Computed values

We ran r2SCAN meta-GGA on TaAsTe(001) [Immm, #71] (19.3 Å thick film) and found that its surface energy per unit area is 1.16 J m-2.
When the (110) surface of Na5Cl4Br [C2/m] (7.6 Å film) is calculated with SevenNet-l3i5 (machine-learned potential), the surface energy per unit area is 0.34 J m-2.
We ran r2SCAN meta-GGA on Na2Li2SrP2(11-20) [R-3m, #166] (6.6 Å thick film) and found that its surface energy per unit area is 0.78 J m-2.
We ran HSE06 hybrid DFT on the (110) surface of Ta5Fe [P4/mmm] (9.0 Å film) (remark: doubtful: it includes the strain energy of another functional's geometry) and found that its surface energy per unit area is 2.60 J m-2.
We ran BLYP on W2CoPt(100) [I4/mmm, #139] (5.6 Å thick film) (remark: doubtful: it includes the strain energy of another functional's geometry) and found that its surface energy per unit area is 2.29 J m-2.
We ran r2SCAN meta-GGA on the (100) surface of HfNb2N [P4/nmm] (9.7 Å film) and found that its surface energy per unit area is 2.41 J m-2.
When SrCa2O3(10-10) [P-3m1, #164] (12.0 Å thick film) is calculated with MACE-MPA-0+D3(BJ) (machine-learned potential), the surface energy per unit area is 2.14 J m-2.
When Cu2Al(001) [I41/amd, #141] (11.1 Å thick film) is calculated with HSE06 hybrid DFT (remark: doubtful: it includes the strain energy of another functional's geometry), the surface energy per unit area is 1.44 J m-2.
When ordered CdSe0.6Te0.4(100) [I-4m2, #119] (8.8 Å thick film) is calculated with rMS-RPBEl (remark: doubtful: it includes the strain energy of another functional's geometry), the surface energy per unit area is 0.16 J m-2.
When the (100) surface of GdCoSi3 [I4mm] (6.0 Å film) is calculated with CHGNet 0.3.0 (machine-learned potential), the surface energy per unit area is 0.90 J m-2.
When the (100) surface of ZrNb2VN4 [Imm2] (5.9 Å film) is calculated with r2SCAN meta-GGA, the surface energy per unit area is 2.58 J m-2.
When the (101) surface of TaRh2 [I41/amd] (7.6 Å film) is calculated with HISS (remark: doubtful: it includes the strain energy of another functional's geometry), the surface energy per unit area is 3.03 J m-2.